Calculations on Li₄CaSi₂S₂ [P3̄m1] with HSE06 yield a theoretical energy gap of 1.28 eV. Calculations on TlSr2RuO6 [P21/c] with HSE06 yield a theoretical energy gap of 2.09 eV. Calculations on MgCd₂O₃ [Cmc2₁] with HSE06 yield a theoretical energy gap of 2.28 eV. Calculations on LaDyO₃ [Pnma] with PBEsol (remark: 4f levels left out) yield a theoretical energy gap of 4.35 eV. Calculations on CaC₂ [P6₃/mmc] with HSE06+D3 yield a theoretical energy gap of 2.97 eV. Calculations on TaNbO₅ [P1̄] with HSE06 yield a theoretical energy gap of 4.41 eV. Calculations on LuCuTeSe [P3m1] with DD-r2SCANH with spin-orbit coupling yield a theoretical energy gap of 1.48 eV. Calculations on La₂BeAl₂O₇ [P4̄2₁m] with r2SCAN yield a theoretical energy gap of 5.12 eV.